Computed values

LAK on r²SCAN geometries predicts that an O atom (neighbours Ga at 1.87 Å (which has 4 O), Ga at 1.98 Å (5 O), Ga at 2.10 Å (6 O); 3.21 Å from the defect) at an O vacancy (charge +1; the missing O was bonded to 3 Ga; nearest metals Ga at 1.9 Å, Ga at 2.4 Å, Ga at 3.0 Å, Ga at 3.2 Å and Ga at 3.7 Å) in amorphous-phase Ga$_2$O$_3$ (remark: not checked against measurements; a learned potential made the glass; this form is never the stable one in HSE06) has a ¹⁷O Fermi contact term of -58.2 MHz, a principal ¹⁷O hyperfine coupling constant of smallest magnitude of -49.3 MHz, a principal ¹⁷O hyperfine coupling constant of intermediate magnitude of -49.4 MHz and a largest-magnitude ¹⁷O A-tensor principal component of -75.8 MHz. ωB97M-V//ωB97X-D3(BJ) predicts that gaseous Rh(O)H (name: hydridooxorhodium) has a cation energy change on optimisation from the neutral molecule's geometry of -0.20 eV. HSE06 on r²SCAN geometries gives a Ga atom (bonded to 5 O at 1.89 to 1.95 Å) in amorphous Ga-Zn oxide (Ga:Zn = 5:1) (defect-free, quenched sample 1) (remark: such values missed their lab check; a learned potential made the glass) a C_Q(⁷¹Ga) of 15.9 MHz. transition-state theory on r²SCAN+rVV10 predicts that the reaction O-H* + MoOF4 → O-MoOF3* + HF at a full inhibitor layer of bis(dimethylamino)dimethylsilane (bound by SiMe2(NMe2)2 + H* → SiC4H12N* + C2H7N; 2.1 per nm²), less one molecule per cell, on a-SiO$_2$ (4.1 OH/nm²) (1.45 nm² surface unit cell, gas-phase pressure of 10 Pa) (remark: not checked against measurements; one patch of a glass that a learned potential made; the reference layer relaxed to a lower form; the slab has a lower form; with estimated vibrations) has a log10 of the site-normalised net rate (s⁻¹) at 250 °C, parallel reactions not considered of -0.4, a log10 of the site-normalised net rate (s⁻¹) at 400 °C, parallel reactions not considered of -0.2 and a log10 of the site-normalised net rate (s⁻¹) at 550 °C, parallel reactions not considered of -0.1. rev-vdW-DF2 predicts that a 5-layer stack of BN in Ab Ba Cb Bc Cb stacking (sites lettered from the bottom, anions in capitals) (remark: not checked against measurements) has an absolute VBM position (referenced to the vacuum above) of -6.036 eV and an E$_{CBM}$ − E$_{vac}$ (top side) of -1.882 eV. r²SCAN+rVV10 on rescaled rev-vdW-DF2 geometries gives substitutional Ge at the Ti site 1.0 Å below the Si-terminated C54-TiSi$_2$(111) surface (lattice constants ordered a < b < c, germanium displaced from the site upon relaxation) (remark: the same calculation in rev-vdW-DF2 missed its lab check on pure metals; the clean surface is partly reconstructed) a Ge_Ti defect formation energy with chemical potentials from solid Ge and solid Ti of 2.49 eV and a segregation energy relative to the equivalent site 4.7 Å below the surface (negative if this site is favored) of -2.24 eV. PBEsol ΔSCF on r²SCAN+rVV10 geometries predicts that a surface Hf atom (bonded to 7 O; 1.8 Å below the adsorbate-free surface's top heavy atom) beside reacted acetic acid (split into C2H3O2 (on Hf) and H (on O)) on hydroxylated (-111) surface of monoclinic HfO$_2$ with 2.3 terminal and 2.3 bridging OH groups per nm² (adsorbate coverage of 0.76 per nm²) (remark: its lab check passed, but had no case like this; its calibration, in a metal, may not carry over; other products may be lower; less sure for a transition metal in a compound) has a Hf 4f7/2 core-level binding energy (CLBE, from the surface's pre-adsorption vacuum level, aligned to one measured peak) of 21.14 eV. ωB97M-V//ωB97X-D3(BJ) predicts that the gas-phase dissociation GaMe(OH)2⁺ → Ga(OH)2 + CH3⁺ (remark: not checked against measurements) has a ΔE of dissociation at 0 K of 2.97 eV. LAK on r²SCAN geometries predicts that an O atom (bonded to 2 In and 1 Zn; 2.41 Å from the defect) at an O vacancy holding two H (charge +2; as one H on metal and a hydroxyl; the missing O was bonded to 2 In, 1 Ga and 1 Zn; nearest metals Ga at 1.9 Å, Zn at 2.1 Å, In at 2.3 Å, In at 2.5 Å and Zn at 3.3 Å) in amorphous InGaZnO4 (cooled at 3 K/ps) (remark: such values missed their lab check; a learned potential made the glass) has a nuclear quadrupole coupling constant C_Q of ¹⁷O of 5.83 MHz. HSE06 on r²SCAN+rVV10 geometries gives rutile TiO$_2$ with 1 Ti replaced by Y and 1 O by Cl in a supercell of 8 formula units (lowest in energy of the arrangements tried, relaxed to σ$_{ij}$ = 0, Cm space group) (remark: not checked against measurements; its symmetry isn't settled) a calculated energy gap of 3.76 eV. r²SCAN+rVV10 predicts that a Xe atom (no bond to the surface) of reacted XeF2 (split into Xe (with no bond to the surface) and 2 × F (on Si)) on Si(100)-(2×1), with one OH and one H on each dimer, and every OH on the same side of the row (coverage 0.85 per nm²) (remark: other products may be lower) has a vertical distance above the highest heavy atom of the adsorbate-free surface of 2.1 Å. BEEF-vdW on rescaled rev-vdW-DF2 geometries predicts that one magnesium atom substituting for silicon in the uppermost plane of the silicon-terminated (112) face of tetragonal MoSi$_2$ (remark: the same calculation in rev-vdW-DF2 missed its lab check on pure metals) has a Mg_Si defect formation energy with chemical potentials from solid Mg and solid Si of -0.27 eV and a segregation energy relative to the equivalent site 4.4 Å below the surface (negative if this site is favored) of -1.75 eV. LAK with a full core hole on r²SCAN geometries predicts that an O atom (neighbours Ga at 1.87 Å (which has 4 O), Ga at 1.97 Å (5 O), Zn at 2.00 Å (4 O), In at 2.63 Å (6 O)) in amorphous In-Ga-Zn-O (In:Ga:Zn = 3:1:2) (melt-quench model no. 4, without defects, 1 eV smearing, energy calibration from the experimental ZnO peak position) (remark: not checked against measurements; a learned potential made the glass) has an O K-edge XANES peak height (absolute cross section, peak 1 of 2) of 1.09 Mb and an O K-edge XAS intensity at the top of peak 2 of 2 (as a cross section) of 0.91 Mb. r²SCAN+rVV10 predicts that the reaction HfCp2Me2 → Hf(C5H5)2Me* + Me* (HfCp2Me2 = bis(cyclopentadienyl)dimethylhafnium) on OH-terminated a-WO$_3$ (4.1 OH/nm²) as a model for tungsten native oxide (simulation cell cross-section 1.46 nm²) (remark: one patch of a glass that a learned potential made) has a Hf–O separation at the saddle point for the bond that forms of 2.25 Å, a C–W separation at the saddle point for the bond that forms of 2.78 Å, a Hf–C separation at the saddle point for the bond that breaks of 2.44 Å and a lower limit on the imaginary-mode wavenumber at the TS of 72 1/cm. B2GP-PLYP-D3(BJ)//ωB97X-D3(BJ) predicts that the electron-induced breakup of a free TiH$_2$F molecule into structurally rearranged TiH$_2$⁺, a neutral fluorine atom and 2 outgoing electrons (remark: not checked against measurements) has a 0 K thermochemical threshold energy of 13.14 eV. r2SCAN predicts that Pca2₁ HfO$_2$ with 6.25% Al on cation sites, compensated by vacancies on 1.56% of O sites (biaxially strained (-3%) (001) film, one Hf$_{30}$Al$_2$O$_{63}$ special quasi-random supercell, monodomain state, direction 1 the long axis and direction 3 the polar axis, with P measured from fluorite) (remark: not checked against measurements) has a C$_{44}$ of 79 GPa, a C$_{55}$ of 83 GPa and a C$_{66}$ of 133 GPa. B3LYP-D4/C-PCM with no outer waters gives [CrOF$_4$(H$_2$O)] in aqueous solution (six-coordinate, distorted octahedral, singlet spin state) a r(Cr–F) of 1.756 Å, a Cr–O$_{oxo}$ distance of 1.525 Å and a distance between chromium and the coordinated water oxygen of 2.330 Å. LDA gives single-layer α-In$_2$Se$_3$ (relaxed from a polar start, fourfold metal below and sixfold above) (remark: not checked against measurements; another form is lower than the polar one) a lattice parameter a of 3.984 Å, a distance between the top and bottom atomic planes of 6.70 Å, a height of the middle anion above the metals' mean of 0.426 Å, a vertical 2D polarization (up is positive) of -11.19 pC/m and a vacuum-to-vacuum electrostatic potential step (top minus bottom) of -1.264 V. one-shot HSE06 on r²SCAN+rVV10 orbitals and geometries gives a wurtzite GaN (10-10) slab model (space group P63mc, 6 cation layers, no substrate) (1 adsorbed NH$_3$ per face in a 2×1 cell (33 Å²)) (remark: not checked against measurements; sensitive to the arrangement of H; the k-mesh can miss a band edge) a mean ionization potential (IP) of the top and bottom surfaces of 5.95 eV, an electron affinity averaged over both surfaces of 2.75 eV and a calculated energy gap (counting any surface states) of 3.20 eV. rev-vdW-DF2 predicts that an ordered monolayer of the thiol C8H18S (R-SH → RS* + ½ H2, R = octyl) on clean copper (111) surface (coverage 3.64 molecules nm⁻², 1 per surface cell) (remark: not checked against measurements; without the metal adatoms that real thiolates bind) has a reaction energy per molecule relative to the uncoated surface and gas-phase molecules (negative = favorable) of -1.74 eV and a monolayer formation energy per unit area from the uncoated surface and the gas (negative if favourable) of -6.3 eV/nm². one-shot HSE06 on r²SCAN+rVV10 orbitals and geometries predicts that a substrate-free film of 10 cation planes cut parallel to (110) from a halite-type ZnO crystal (Fm-3m) (clean slab) (remark: not checked against measurements) has a specific surface energy (mean of both faces) of 1.63 J m⁻², an energy relative to bulk wurtzite (P63mc) of 518.3 meV per cation and an energy of the crystal that it was cut from relative to the bulk wurtzite (P63mc) phase of 256.7 meV per cation. PBEsol ΔSCF on r²SCAN+rVV10 geometries predicts that a Cl atom (in Cl3Ta; bonded to Ta) of reacted TaCl5 (split into Cl3Ta (on Co and Si), Cl (on Si) and Cl (on Co and Si)) on uncovered (111) face of CoSi$_2$ with a terminal silicon–cobalt–silicon trilayer (adsorbate coverage of 0.91 per nm²) (remark: not checked against measurements; other products may be lower) has a Cl 2p3/2 core-electron binding energy (CEBE) shift, with the work function of the surface without adsorbate added, vs. the mean CEBE of the inequivalent Cl atoms attached to Ta in an isolated TaCl$_5$ molecule of -2.66 eV. ωB97M-V/SMD//B3LYP-D4 with no outer waters predicts that the aqueous conversion of [Co(C2H3O2)(H2O)5]²⁺ (octahedral, singlet, ligand bound by 1 carboxyl O) to [Co(C2H3O2)(H2O)4]²⁺ (octahedral, singlet, ligand bound by 2 carboxyl O) (balanced by liquid water; ligand, in any protonation state: acetate) (remark: not checked against measurements) has a standard free energy change ΔG° at 25 °C of 8.8 kJ mol⁻¹. r²SCAN + transition-state theory with r²SCAN vibrations gives the Si adatom on Si-terminated I4/mmm Pt2Si(001) (ideal cut, lowest-energy termination) (remark: this method missed its lab check on pure metals' adatoms; this ideal face wouldn't be stable in equilibrium) a log10 of the defect diffusion coefficient in cm²/s at 300 °C of -4.8, a log10 of the mass-transfer surface diffusivity δ$_s$·D$_s$ in cm^3/s at 100 °C, stoichiometric composition of -39.9, a log10 of the mass-transfer surface diffusivity δ$_s$·D$_s$ in cm^3/s at 300 °C, stoichiometric composition of -29.7 and a log10 of the mass-transfer surface diffusivity δ$_s$·D$_s$ in cm^3/s at 400 °C, stoichiometric composition of -26.9. PBEsol gives wurtzite GaN with Zn on 12.5% of the cation sites and compensating vacancies on 4.17% of the N sites (stress-free, one quasi-random Ga42Zn6N46 cell) (remark: not checked against measurements) a unit-cell edge length a of 3.201 Å and a lattice constant c of 5.214 Å. transition-state theory on HSE06-D3(BJ)//r²SCAN+rVV10 gives the reaction MoCl5 → MoCl4* + Cl* at a full inhibitor layer of acetic acid (bound by AcOH + OH* → C2H3O2* + H2O; 5.4 per nm²), less one molecule per cell, on a-Al$_2$O$_3$ (7.2 OH/nm²) (1.11 nm² surface unit cell, gas-phase pressure of 10 Pa) (remark: not checked against measurements; a structure isn't fully relaxed; from a constrained structure, not a true saddle; one patch of a glass that a learned potential made; the product can fall back, so it assumes a further step that takes 1 s; the reference layer relaxed to a lower form; the slab has a lower form; with estimated vibrations) a log10 of the site-normalised net rate (s⁻¹) at 250 °C, parallel reactions not considered of -26.1, a log10 of the site-normalised net rate (s⁻¹) at 400 °C, parallel reactions not considered of -23.4 and a log10 of the site-normalised net rate (s⁻¹) at 550 °C, parallel reactions not considered of -21.6. CCSD(T) with measured sublimation enthalpies and rev-vdW-DF2's formation energy of the solid predicts that the reaction NbCp(CO)4(g) + 2 SiH4(g) → NbSi2(s) + 5/2 C2H2(g) + 4 CO(g) + 4 H2(g) has a reaction enthalpy at 298 K of 4.73 eV. B2GP-PLYP-D3(BJ)//ωB97X-D3(BJ) gives the gas-phase dissociative electron attachment e⁻ + In(OMe) → In + OCH3⁻ (remark: not checked against measurements) a 0 K thermochemical threshold energy of 1.98 eV. HSE06 predicts that a pair made of a Si vacancy and a N vacancy in β-Si$_3$N$_4$ (charge +1, spin 1, on the N site with 3 Si at a mean 1.73 Å, about C1 symmetry, nucleus: N with 2 Si at 1.69 to 1.70 Å, with the most spin) has an integrated p spin density inside the atomic PAW sphere of 0.518 electrons. HSE06 gives an O vacancy in HfZrO$_4$ (Pc, no. 7) (polar orthorhombic phase, Hf and Zr in alternate (001) planes, charge -1, spin 1/2, on the O site with 2 Hf and 2 Zr at a mean 2.19 Å, about C1 symmetry, nucleus: Hf with 6 O at 2.05 to 2.21 Å, 3.26 Å from the atom with the most spin) (remark: hardly checked against measurements for such a metal; the isotropic part lacks core polarization) an A$_{iso}$(¹⁷⁷Hf) of -9.52 MHz and a ¹⁷⁷Hf anisotropic hyperfine parameter b (A∥ = a + 2b) of 3.73 MHz. LAK on r²SCAN geometries gives a Ga atom (neighbours O at 1.77, 1.80 and 1.88 Å; nearest metal Ga at 2.87 Å; 1.7 Å from the defect) at an O vacancy (charge +1; the missing O was bonded to 3 Ga; nearest metals Ga at 1.7 Å, Ga at 1.9 Å, Ga at 2.2 Å, Ga at 3.4 Å and Ga at 3.5 Å) in amorphous In-Ga-Zn oxide (In:Ga:Zn = 1:3:2) (remark: not checked against measurements; a learned potential made the glass; the isotropic part lacks core polarization; this form is never the stable one in HSE06) an isotropic component of the ⁶⁹Ga hyperfine coupling tensor of 340 MHz, a principal ⁶⁹Ga hyperfine coupling constant of smallest magnitude of 301 MHz, a ⁶⁹Ga HFC tensor principal value of intermediate magnitude of 303 MHz and a gallium-69 principal hyperfine parameter A of largest magnitude of 418 MHz. r²SCAN+rVV10 gives a surface Ru atom (bonded to 6 Al and 4 Ru, and to 2 C of the adsorbate; 0.2 Å above the adsorbate-free surface's top heavy atom) beside intact adsorbed NiCp2 on clean RuAl(110) surface (adsorbate coverage of 1.00 per nm²) (remark: partly dissociated, with a bond stretched by over 18%) a length of the shortest ruthenium–aluminum bond of 2.55 Å, a Ru-Al bond length (max) of 2.72 Å, a min. Ru-Ru bond distance of 2.91 Å, a max. Ru-Ru bond distance of 3.15 Å, a shortest Ru(surface)–C(adsorbate) bond length of 2.26 Å and a largest Ru(surface)–C(adsorbate) bond distance of 2.34 Å.